Calculations on Be-Ti co-doped wurtzite AlN with 4.17% Be and 4.17% Ti on the cation sites (zero pressure, one Al$_{44}$Be$_{2}$Ti$_{2}$N$_{48}$ SQS) with r2SCAN+rVV10 yield a low-frequency dielectric constant for E ⊥ c, clamped cell of 8.26 and a static dielectric constant parallel to c at constant strain, ε$_{∥}$^S of 9.98.
With DFT-LDA, we obtain for wurtzite ZnS with Ca on 41.7% of the cation sites (stress-free, one quasi-random Zn28Ca20S48 cell) (remark: not checked against measurements) a low-frequency dielectric constant for E ⊥ c, clamped cell of 9.57, a static dielectric constant parallel to c at constant strain, ε$_{∥}$^S of 12.08, a high-frequency dielectric constant perpendicular to the c axis of 5.39 and an optical dielectric constant along the c-axis of 5.58.
With GGA-PBEsol, we obtain for wurtzite-type ZnO containing Zr at 2.08% of cation sites and charge-balancing cation vacancies at 2.08% of cation sites (zero pressure, one Zn$_{46}$ZrO$_{48}$ SQS) (remark: not checked against measurements) a low-frequency dielectric constant for E ⊥ c, clamped cell of 10.07 and a static dielectric constant parallel to c at constant strain, ε$_{∥}$^S of 12.83.
With r²SCAN, we obtain for wurtzite ZnO with Sc on 8.33% of the cation sites and compensating vacancies on 4.17% of the cation sites (stress-free, one quasi-random Zn42Sc4O48 cell) (remark: not checked against measurements) a low-frequency dielectric constant for E ⊥ c, clamped cell of 8.58 and a static dielectric constant parallel to c at constant strain, ε$_{∥}$^S of 13.86.
Calculations on Cr-doped wurtzite GaN with Cr on 4.17% of cation sites (zero pressure, one Ga$_{46}$Cr$_{2}$N$_{48}$ SQS) with r2SCAN+rVV10 (remark: not checked against measurements; the gap is narrow, which makes responses unsure) yield a low-frequency dielectric constant for E ⊥ c, clamped cell of 10.03 and a static dielectric constant parallel to c at constant strain, ε$_{∥}$^S of 10.80.
Calculations on Be-Ge co-doped wurtzite GaN with 25% Be and 25% Ge on the cation sites (zero pressure, one Ga$_{24}$Be$_{12}$Ge$_{12}$N$_{48}$ SQS) with r2SCAN+rVV10 (remark: not checked against measurements) yield a low-frequency dielectric constant for E ⊥ c, clamped cell of 10.04 and a static dielectric constant parallel to c at constant strain, ε$_{∥}$^S of 11.00.
Calculations on Sr-Si co-doped wurtzite GaN with 25% Sr and 25% Si on the cation sites (zero pressure, one Ga$_{24}$Sr$_{12}$Si$_{12}$N$_{48}$ SQS) with HSE (remark: not checked against measurements) yield a low-frequency dielectric constant for E ⊥ c, clamped cell of 13.99 and a static dielectric constant parallel to c at constant strain, ε$_{∥}$^S of 16.03.